Computed values

* 1T-HfS$_2$, chromium on the hafnium site: r2SCAN+rVV10 number of unpaired electrons in the -1 charge state 3, local magnetic moment on the Cr atom in charge state -1, within its PAW sphere 2.73 μ_B
* tungstenite (WS$_2$) in P6$_3$/mmc, No. 194, manganese interstitial defect: r2SCAN+rVV10 (remark: a lower state may be missing) number of unpaired electrons in the +2 charge state 5, number of unpaired electrons in the +1 charge state 4, number of unpaired electrons in the 0 charge state 3, local magnetic moment on the Mn atom in charge state +2, within its PAW sphere 4.30 μ_B, local magnetic moment on the Mn atom in charge state +1, within its PAW sphere 3.97 μ_B, local magnetic moment on the Mn atom in charge state 0, within its PAW sphere 3.06 μ_B
* ZrHfO$_4$ in Cmmm, No. 65, zinc on the hafnium site: r2SCAN number of unpaired electrons in the +1 charge state 1, number of unpaired electrons in the 0 charge state 0.0, number of unpaired electrons in the -1 charge state 1, number of unpaired electrons in the -2 charge state 0.0
* ZnTe in F-43m, Ag on Zn's site: r2SCAN+rVV10 number of unpaired electrons in the 0 charge state 1, number of unpaired electrons in the -1 charge state 0.0, local magnetic moment on the Ag atom in charge state 0, within its PAW sphere 0.07 μ_B
* cubic Y$_2$O$_3$, iridium on the yttrium site, on the 8a site with 6 O neighbours at a mean 2.28 Å: r2SCAN (remark: the spin is unsure) number of unpaired electrons in the +3 charge state 3, number of unpaired electrons in the +2 charge state 2, number of unpaired electrons in the +1 charge state 1, number of unpaired electrons in the 0 charge state 0.0, number of unpaired electrons in the -1 charge state 1, number of unpaired electrons in the -2 charge state 0.0
* tetragonal TiPbO$_3$ in P4mm, No. 99, zinc on the titanium site: r2SCAN number of unpaired electrons in the -1 charge state 1, number of unpaired electrons in the -2 charge state 0.0
* AlIn$_3$As$_4$ in P$\bar{4}$3m, No. 215, titanium interstitial defect, an ordered alloy: r2SCAN+rVV10 (remark: the spin is unsure; a lower state may be missing) number of unpaired electrons in the +4 charge state 0.0, number of unpaired electrons in the +3 charge state 1, number of unpaired electrons in the +2 charge state 2, number of unpaired electrons in the +1 charge state 3, local magnetic moment on the Ti atom in charge state +3, within its PAW sphere 0.86 μ_B, local magnetic moment on the Ti atom in charge state +2, within its PAW sphere 1.33 μ_B
* m-ZrO$_2$, cobalt on the zirconium site: r2SCAN number of unpaired electrons in the +3 charge state 0.0, number of unpaired electrons in the +2 charge state 1, number of unpaired electrons in the +1 charge state 2, number of unpaired electrons in the -1 charge state 4, number of unpaired electrons in the -2 charge state 3, number of unpaired electrons in the -3 charge state 2
* beta-Si$_3$N$_4$, cadmium on the silicon site: r2SCAN number of unpaired electrons in the -1 charge state 1, number of unpaired electrons in the -2 charge state 0.0
* zinc-blende SiC, indium on the carbon site: r2SCAN (remark: the spin is unsure) number of unpaired electrons in the +4 charge state 1, number of unpaired electrons in the 0 charge state 1, number of unpaired electrons in the -1 charge state 0.0, local magnetic moment on the In atom in charge state +4, within its PAW sphere 0.20 μ_B, local magnetic moment on the In atom in charge state 0, within its PAW sphere 0.23 μ_B
* LiNbO3-type TaLiO$_3$, tungsten interstitial defect: r2SCAN (remark: the spin is unsure; a lower state may be missing) number of unpaired electrons in the +1 charge state 1, number of unpaired electrons in the 0 charge state 0.0, local magnetic moment on the W atom in charge state +1, within its PAW sphere 0.78 μ_B
* rutile (TiO$_2$), niobium on the titanium site: r2SCAN number of unpaired electrons in the +1 charge state 0.0, number of unpaired electrons in the 0 charge state 1